According to GGA-PBE, Mg4N4Zr (#215) (+1% biaxial strain parallel to (001)) has a density of 3.320 g/cm³, a mean distance to the nearest neighbour of 2.129 Å, a shortest distance from N to its first shell of neighbours of 2.113 Å, a longest distance from N to its first shell of neighbours of 2.186 Å and a strain normal to the (001) plane of -0.662 %.